First-principles data

According to DFT (r2SCAN), Ge segregated at the Σ5 (310)[001] symmetric tilt grain boundary in bcc Mo (solute swapped for a Mo atom 1.2 Å from the plane of the boundary, one per 0.78 nm² of boundary area) (remark: this method missed its lab check) has a segregation energy from a substitutional site in bulk Mo (negative if bound) of -0.63 eV.